Simulation summary

Sc$_{5}$Pd$_{4}$Si$_{6}$ (space group Immm, No. 71), Ag$_{Pd}$, 25% Ag-doped
functional: PBEsol
remark: doubtful: the average over energy may be far from the value at the Fermi level itself, and can even change the other way
N(E) within ~0.4 eV of E$_{F}$: 0.357 states/eV per atom

SrCa$_{2}$Zn$_{2}$ (space group C2/m, No. 12), Na$_{Sr}$, on 1 of 5 sublattice sites
functional: SOGGA
N(E) within ~0.4 eV of E$_{F}$: 0.845 states/eV per atom

Ni$_{5}$SiSe$_{2}$ (space group I4/mmm, No. 139), 2D sheet, 2 monolayers
functional: rVV10
N(E) within ~0.2 eV of E$_{F}$: 0.611 states/eV per atom

RuI$_{3}$ (space group P-31m, No. 162), 2D sheet, 2 monolayers
functional: r2SCAN+D3(BJ)
cleavage energy: 0.2 J/m²